Compound & expt. & Theory & Remark & Result \\
\hline
cubic Si(110)/orthorhombic MoO$_3$(100) interface & - & r²SCAN+rVV10 with HSE06 band edges & - & valence band offset (Si relative to MoO$_3$) 2.33 eV; conduction band offset (Si relative to MoO$_3$) 0.238 eV \\
AlGaN (Al content 18.75%)/In$_{0.1875}$Al$_{0.3125}$Ga$_{0.5}$N heterostructure on Al$_{0.1875}$Ga$_{0.8125}$N(10$\bar{1}$0) & - & HSE06 + spin-orbit coupling & this method failed a lab check: barrier for holes & valence band offset (Al$_{0.1875}$Ga$_{0.8125}$N relative to In$_{0.1875}$Al$_{0.3125}$Ga$_{0.5}$N) -0.0170 eV \\
Pmc21 ScAlN2(010) [wurtzite (10-10)] on I4/mmm BaO2(001) & - & r²SCAN+rVV10 with HSE06 band edges & - & valence band offset (ScAlN$_2$ relative to BaO$_2$) 1.13 eV; conduction band offset (ScAlN$_2$ relative to BaO$_2$) 1.49 eV \\
Si/SiGe (Ge content 75%) heterostructure on Si$_{0.75}$Ge$_{0.25}$(001) & - & HSE06 + spin-orbit coupling & - & conduction band offset (Si$_{0.25}$Ge$_{0.75}$ relative to Si) 0.428 eV; valence band offset (Si relative to Si$_{0.25}$Ge$_{0.75}$) -0.661 eV; calculated bandgap of Si 0.961 eV; calculated bandgap of Si$_{0.25}$Ge$_{0.75}$ 0.728 eV \\
R-3c Al6Ge5(10-11) on Cmcm Ta3N5(001) & - & r²SCAN+rVV10 & - & W$_{sep}$ 2.28 J m⁻²; shortest interatomic distance across the interface 1.85 Å; interface dipole Δ 1.59 eV \\
trigonal ZrSe$_2$(0001)/rhombohedral MgPSe$_3$(0001) interface & - & r²SCAN+rVV10 with HSE06 band edges & - & valence band offset (ZrSe$_2$ relative to MgPSe$_3$) 0.922 eV; conduction band offset (ZrSe$_2$ relative to MgPSe$_3$) -1.23 eV \\
P-3m1 Sb2Te(0001) on R-3m KLaO2(0001) & - & r²SCAN+rVV10 & this method failed a lab check: work of separation & W$_{sep}$ 0.279 J m⁻² \\
rhombohedral Bi$_2$Te$_3$(0001)/rhombohedral KNdTe$_2$(0001) & - & r²SCAN+rVV10 & - & W$_{sep}$ 0.324 J m⁻²; shortest interatomic distance across the interface 3.67 Å; interface dipole Δ 2.53 eV \\
cubic Cu$_3$TaS$_4$(110)/cubic CeO$_2$(110) interface & - & r²SCAN+rVV10 with HSE06 band edges & - & valence band offset (Cu$_3$TaS$_4$ relative to CeO$_2$) 1.51 eV; conduction band offset (Cu$_3$TaS$_4$ relative to CeO$_2$) 0.880 eV \\
hexagonal V$_2$AlC(0001)/hexagonal GaS(0001) & - & r²SCAN+rVV10 & - & shortest interatomic distance across the interface 2.31 Å; interface dipole Δ 0.0705 eV \\
fcc Ag(100)/cubic BaNbO$_3$(100) & - & r²SCAN+rVV10 & - & W$_{sep}$ 1.29 J m⁻²; shortest interatomic distance across the interface 2.52 Å; work function of Ag minus that of BaNbO$_3$ 1.83 eV \\
AlP(001) contacted by Ru & - & r²SCAN with HSE06 band edges & this method failed a lab check: a barrier's change between two contacts on one III–V crystal; this method failed a lab check: a barrier's change between two nitrides or other such compounds on Si or Ge & Schottky barrier to the conduction band 0.777 eV; Schottky barrier to the valence band 1.48 eV \\
hexagonal InGaO$_3$ & InGaO3 (β-Ga2O3 type, C2/m): band gap = 3.3 eV (approximate) & QSGW with the vertex & - & bandgap E$_g$ (QSGW + vertex) 4.67 eV; lowest direct QP bandgap (QSGW incl. vertex correction) 4.95 eV \\
R-3m Ti5Al2C3(0001) on P6/mmm TiB2(0001) & - & r²SCAN+rVV10 & - & W$_{sep}$ 8.62 J m⁻²; shortest interatomic distance across the interface 2.41 Å; work function of Ti$_5$Al$_2$C$_3$ minus that of TiB$_2$ -1.39 eV \\
cubic NaCl(100)/cubic PtP$_2$(100) & - & r²SCAN+rVV10 & - & W$_{sep}$ 0.418 J m⁻²; shortest interatomic distance across the interface 2.86 Å; interface dipole Δ -0.867 eV \\
bcc Mo(110)/M-LiTa$_3$O$_8$(110), lattice match 2 & - & r²SCAN+rVV10 & this method failed a lab check: work of separation & W$_{sep}$ 1.95 J m⁻² \\